{"formula": "Zn15Ru2Ca2", "sg": "R-3m, no. 166", "xc": "r2SCAN", "n(Ru 4d) per atom summed over filled states": 7.9, "band center ε_4d − E_F of occupied Ru states [eV]": -2.22, "n(Zn 3d) per atom summed over filled states": 10, "band center ε_3d − E_F of occupied Zn states [eV]": -7.65}
{"formula": "SnSrSe3", "sg": "Pnma, no. 62", "xc": "r2SCAN+rVV10", "n(Sn 5s) per atom summed over filled states": 1.3, "Sn 5s-band center vs. VBM (occupied states) [eV]": -7.80, "n(Sn 5p) per atom summed over filled states": 2.1, "n(Se 4p) per atom summed over filled states": 4.8, "Se 4p-band center vs. VBM (occupied states) [eV]": -2.27}
{"formula": "Yb2P2O7", "sg": "C2/m, no. 12", "xc": "r2SCAN", "n(O 2p) per atom summed over filled states": 4.7, "O 2p-band center vs. VBM (occupied states) [eV]": -7.95}
{"formula": "C13H9IN2O2", "sg": "P-1, no. 2", "xc": "r2SCAN+rVV10", "n(N 2p) per atom summed over filled states": 2.7, "N 2p-band center vs. VBM (occupied states) [eV]": -5.34, "n(I 5p) per atom summed over filled states": 4.9, "I 5p-band center vs. VBM (occupied states) [eV]": -1.45}
{"formula": "TaPu3Li3S8", "sg": "R-3m, no. 166", "xc": "r2SCAN", "n(Pu 6d) per atom summed over filled states": 2.0, "n(Pu 5f) per atom summed over filled states": 5.4, "band center ε_5f − E_F of occupied Pu states [eV]": -1.20, "n(Ta 5d) per atom summed over filled states": 3.5, "n(S 3p) per atom summed over filled states": 4.6, "band center ε_3p − E_F of occupied S states [eV]": -3.89}
{"formula": "MgHfNi2Bi2", "sg": "I-42d", "xc": "r2SCAN", "n(Bi 6p) per atom summed over filled states": 4.0, "Bi 6p-band center vs. VBM (occupied states) [eV]": -3.94}
{"formula": "Pu3AcK2O12", "sg": "C2/m, no. 12", "xc": "r2SCAN+U", "n(Pu 6d) per atom summed over filled states": 1.5, "Pu 6d-band center vs. VBM (occupied states) [eV]": -3.90, "n(Pu 5f) per atom summed over filled states": 4.7, "Pu 5f-band center vs. VBM (occupied states) [eV]": -2.34, "n(O 2p) per atom summed over filled states": 4.5, "O 2p-band center vs. VBM (occupied states) [eV]": -2.83}
{"formula": "C10H15ClCuN2O2S", "sg": "P-1", "xc": "r2SCAN+rVV10", "n(Cl 3p) per atom summed over filled states": 5.7, "Cl 3p-band center vs. VBM (occupied states) [eV]": -2.16}
{"formula": "Ru3VTa2", "sg": "Pmma, no. 51", "xc": "r2SCAN", "n(Ta 5d) per atom summed over filled states": 3.8, "band center ε_5d − E_F of occupied Ta states [eV]": -3.18, "n(V 3d) per atom summed over filled states": 3.7, "band center ε_3d − E_F of occupied V states [eV]": -2.82, "n(Ru 4d) per atom summed over filled states": 7.3, "band center ε_4d − E_F of occupied Ru states [eV]": -3.29}
{"formula": "Pb2Pt2K", "sg": "C2/m, no. 12", "xc": "r2SCAN", "n(K 3p) per atom summed over filled states": 6.0, "band center ε_3p − E_F of occupied K states [eV]": -14.71, "n(Pt 5d) per atom summed over filled states": 9.1, "band center ε_5d − E_F of occupied Pt states [eV]": -2.83, "n(Pb 6s) per atom summed over filled states": 1.7, "band center ε_6s − E_F of occupied Pb states [eV]": -8.59}
{"formula": "WVCrO6", "sg": "P-31c, no. 163", "xc": "r2SCAN+U", "n(Cr 3d) per atom summed over filled states": 4.1, "Cr 3d-band center vs. VBM (occupied states) [eV]": -3.06, "n(V 3d) per atom summed over filled states": 3.0, "V 3d-band center vs. VBM (occupied states) [eV]": -2.30, "n(W 5d) per atom summed over filled states": 3.0, "W 5d-band center vs. VBM (occupied states) [eV]": -6.09}
{"formula": "C5H4BrNO3", "sg": "Pna21", "xc": "r2SCAN+rVV10", "n(C 2p) per atom summed over filled states": 2.6, "C 2p-band center vs. VBM (occupied states) [eV]": -4.72, "n(H 1s) per atom summed over filled states": 0.7, "H 1s-band center vs. VBM (occupied states) [eV]": -5.90, "n(O 2p) per atom summed over filled states": 4.3, "O 2p-band center vs. VBM (occupied states) [eV]": -3.88}
{"formula": "Pd8MgCa3", "sg": "R3m, no. 160", "xc": "r2SCAN", "n(Pd 4d) per atom summed over filled states": 9.5, "band center ε_4d − E_F of occupied Pd states [eV]": -2.80}
{"formula": "CoCa2F6", "sg": "P21/c, no. 14", "xc": "r2SCAN+U", "n(Co 3d) per atom summed over filled states": 7.2, "Co 3d-band center vs. VBM (occupied states) [eV]": -2.18, "n(F 2p) per atom summed over filled states": 5.8, "F 2p-band center vs. VBM (occupied states) [eV]": -3.72}
{"formula": "Cr4AgTl3O14", "sg": "C2/c, no. 15", "xc": "r2SCAN", "n(Cr 3d) per atom summed over filled states": 3.9, "Cr 3d-band center vs. VBM (occupied states) [eV]": -4.42, "n(O 2p) per atom summed over filled states": 4.6, "O 2p-band center vs. VBM (occupied states) [eV]": -3.04}
{"formula": "C12H12ClNO3", "sg": "P-1, no. 2", "xc": "r2SCAN+rVV10", "n(N 2p) per atom summed over filled states": 3.6, "N 2p-band center vs. VBM (occupied states) [eV]": -6.40, "n(Cl 3p) per atom summed over filled states": 5.0, "Cl 3p-band center vs. VBM (occupied states) [eV]": -3.35}